(-111)-oriented monoclinic HfO2 after surface hydroxylation (2.3 × 10¹⁴ terminal and 2.3 × 10¹⁴ bridging OH groups/cm²), Cl atom (bonded to Sn, and to Hf of the surface; Cl-Sn 2.37 Å, Cl-surface Hf 2.92 Å) of intact adsorbed SnCl4, coverage 0.76 per nm²
functional: r²SCAN ΔSCF on r²SCAN+rVV10 geometries
remark: its lab check passed, but had no case like this; a bond of the surface opens
Cl 2p3/2 core-level binding energy (CLBE, from the surface's pre-adsorption vacuum level, aligned to one measured peak): 204.69 eV

(101) surface of α-cristobalite SiO2 with 4.9 Q³ silanols/nm², band of the symmetric Ir-C stretch of CH bonded to two C and Ir (one mode per cell) at the reacting site after the step O-H* + Ir(MeCp)(chd) → O-Ir(chd)* + MeCpH (chd = 1,3-cyclohexadiene), 1.6 nm² cell
functional: rev-vdW-DF2
remark: the product may have lower forms
⟨d⟩ of the stretching bonds: 2.118 Å

formation of CdCl(OH)(H2O)2 and TeH2 from HCl and Cd(OH)(TeH)(H2O)2 in aqueous solution, undissociated molecules at 1 mol/L in pure water, no explicit solvent
functional: DLPNO-CCSD(T)/CBS//B3LYP-D4 plus ωB97M-V/SMD solvation
remark: checked against only a few measurements
reaction free energy at 25 °C: -12.7 kJ mol⁻¹

amorphous In-Ga-Zn oxide (In:Ga:Zn = 1:3:6), Ga atom (neighbours O at 1.83, 1.88 and 1.94 Å; H at 1.57 Å; nearest metal Zn at 3.04 Å; 1.57 Å from the defect) at an O vacancy with one H 4.2 Å away (charge -1; as H on metal; the missing O was bonded to 1 Ga and 3 Zn; the metals nearest to the vacant site are Zn at 1.4 Å, Zn at 1.4 Å, Zn at 1.6 Å, Zn at 3.4 Å and Zn at 3.4 Å)
functional: r²SCAN ΔSCF
remark: not checked against measurements; a learned potential made the glass; metals trap two of the electrons, and in HSE06 such forms are almost never as stable as charge +1; without the cell's charged background, about 0.2 eV higher per unit of positive charge
Ga 2p core-level binding energy shift relative to the Ga average in the defect-free film: -0.26 eV

Ag on Ru's site in amorphous Ru72B28, mean over sites
functional: RPBE on r²SCAN geometries
remark: not checked against measurements; a learned potential made the glass; some hops differ from the host atom's; sites were chosen for an easy hop of the host's atom
Eb(solute–V_Ru), neighbouring pair, positive for attraction: 0.43 eV

Zr [P6_3/mmc, no. 194], lithium diffusing interstitially
functional: RPBE on r²SCAN geometries
remark: not checked against measurements
solution energy at the highest saddle point, relative to bulk Li: 2.48 eV

amorphous In-Ga-O with In:Ga = 2:1, O atom (neighbours Ga at 1.81 Å (which has 4 O), Ga at 1.90 Å (4 O), In at 2.13 Å (6 O); 3.4 Å from the defect) at an O vacancy (charge 0; the missing O was bonded to 1 In and 2 Ga; nearest metals In at 1.5 Å, Ga at 1.9 Å, In at 3.2 Å, Ga at 3.2 Å and Ga at 3.4 Å)
functional: r²SCAN with half a core hole
remark: such values missed their lab check; a learned potential made the glass; includes a lasting rearrangement of the glass
defect-induced shift of the same atom's O K-edge onset: 0.50 eV
ΔE_centroid (O K-edge XAS, relative to the same atom without the defect): -0.06 eV

tetragonal (P42/nmc) phase of Hf0.25Zr0.75O2 doped with Sr on 6.25% of cation sites, with 3.12% of the O sites vacant for charge compensation, stress-free, one quasi-random Zr23Hf7Sr2O62 cell
functional: DFT-r2SCAN
remark: not checked against measurements; the tetragonal cell is distorted, and is tetragonal only on average; nearer to cubic than to tetragonal
min(apc, bpc, cpc): 5.137 Å
intermediate pseudo-cubic cell parameter: 5.147 Å
longest pseudocubic axis: 5.168 Å

amorphous Si3N4 with 4.3 NH2 and 4.3 NH per nm², etch step (*N)2(*NH)Si(NH2) + HF(g) → (*N)2(*NH)SiF + NH3(g) (HF replacing NH2, with a neighbouring group of the surface as the proton's relay), at the Si that starts bonded to N at 1.71, N at 1.71, N at 1.81 and N at 1.85 Å, whose 1.71 Å bond breaks, 1.16 nm² cell
functional: RPBE//r²SCAN+rVV10
remark: r2SCAN+rVV10 missed its lab check on barriers; its edge-sharing tetrahedra may be unusually reactive; one patch of a glass that a learned potential made; one site of one small amorphous model; other bonds change too; the surface is metastable, as it has a lower form
backward activation energy Ea,b (adsorbed products as reference): 1.73 eV

ZrC [Fm-3m, no. 225], F bound to the C vacancy, F next to 6 Zr
functional: RPBE on rescaled r²SCAN geometries
remark: not checked against measurements
binding energy Eb between the vacancy and the F interstitial (zero-point vibrations omitted, positive if binding is favourable): 3.80 eV
F–vacancy binding energy (relative to interstitial F, positive for attraction, with r2SCAN ZPE correction): 3.80 eV

4H-SiC [P63mc], Ga on Si's site next to Sc on Si's site, 4H polytype, charge -1, spin 1/2, on the hexagonal site of Si and the quasi-cubic site of Si, about Cs symmetry, nucleus: C with 3 Si at 1.84 to 1.85 Å and 1 Ga at 1.98 Å, 3.11 Å from the atom with the most spin, mean of 2 alike
functional: PBEsol on HSE06 geometries
A_iso(¹³C): 3.25 MHz
anisotropic ¹³C HFC A_aniso (A∥ = A_iso + 2A_aniso): 3.81 MHz
site spin magnetisation (Voronoi-cell integration): 0.036 electrons

GaAs (F-43m) with Ti on 3.12% of the Ga sites (6.9×10²⁰ cm⁻³), periodic array of neutral dopants, at the undoped r2SCAN lattice, site symmetry -42m, no spin-orbit coupling
functional: TASK on r²SCAN geometries
remark: not checked against measurements; another form is close in energy, and other methods may prefer it
doping-induced valence band edge shift (aligned at the host cores): -0.100 eV
fraction of spectral weight preserved at the valence band edge: 92 %
fraction of the valence band edge state on titanium: 4.1 %
difference in valence band edge energy between spin channels (minority minus majority): 0.033 eV
shift of the conduction band minimum on doping, referenced to the host atomic cores: 0.044 eV
spectral weight retained by the conduction band edge: 90 %